Task: estimate the HISS result for a Te substitutional on O (TeO) in monoclinic hafnium oxide (on O bonded to 3 Hf at 2.08 Å on average, magnetization 1 μB per cell at charge +3 and 0 μB per cell at charge +2, not the lowest-energy form at charge +3) (remark: it has rearranged away from the named sites; one charge is never the lowest (negative U); such barriers missed their lab check, and real ones can be far lower).
Answer: height of the crossing point above the initial-state minimum in the configuration coordinate diagram, electron capture at q = +3 2.36 eV and Marcus barrier height for electron trapping at the defect with charge +3 2.30 eV